Simulation summary

Cleavage fracture on a (110) plane decorated with Sn_Cu substitutional defects in cubic copper in Fm-3m (tin sheet concentration 2.77/nm², equivalent to 1 in every 4 primitive planar cells, neutral supercell, split at an interlayer distance of 1.26 Å) was studied in r2SCAN (remark: not checked against measurements), where its W_sep(with Sn) − W_sep(pure) per Sn atom for rigid cleavage equals -1.38 eV, its ideal cleavage strength (rigid separation) equals 18.7 GPa and its relative shift of the maximum traction from the pure-crystal value equals -17.5 %.